[TASK] V_O–NH complex near the a-Al2O3/monolayer MoS2 interface, 1.5 Å into the amorphous Al2O3 from interface 1 (remark: one site in one model; one charge is only metastable; the glass itself may hold the carrier; the same calculation in HSE06 missed its lab check): transition level above valence band of monolayer MoS2 (+1/0) = -0.15 eV